MgYLa (#63) was studied in DFT (r2SCAN), where its electrons per atom (filled shells, La 5d) equals 2.8, its band centre from the Fermi level (filled shells, La 5d) equals -1.04 eV, its electrons per atom (filled shells, La 4f) equals 0.1, its band centre from the Fermi level (filled shells, La 4f) equals -0.54 eV, its electrons per atom (filled shells, Y 4d) equals 2.0 and its band centre from the Fermi level (filled shells, Y 4d) equals -0.88 eV. PuHBr2 (#194) was studied in r2SCAN+rVV10, where its energy of formation equals -1.5 eV/atom. Within DFT (r2SCAN), Pt4Sc (#74) is found to have an absorption of a small sphere in water (400 to 700 nm) of 12 μm²/μm³ and an absorption of a small sphere in water (700 to 1350 nm) of 3.8 μm²/μm³. Within DFT (r2SCAN), NbV2Pt (P42/mmc) is found to have a states at the Fermi level of 0.87 per eV per atom. Within r2SCAN+rVV10, BiBa2RbO (#123) is found to have a hole mass (in the ab plane) of 0.28 m_e and a hole mass (along c) of 0.38 m_e. Within r2SCAN+U, Ga4Mn3AcO12 (#204) is found to have a sizes of spin moments (with spin-orbit coupling, Mn) of 3.38 μB. Within DFT (r2SCAN), AlRb3O3 (#12) is found to have a mean Bader basin volume (Rb) of 24.9 Å³, a mean Bader basin volume (Al) of 3.8 Å³ and a mean Bader basin volume (O) of 19.2 Å³. ZnCaP2O7 (#14) was studied in DFT (r2SCAN), where its calculated band gap equals 5.4 eV.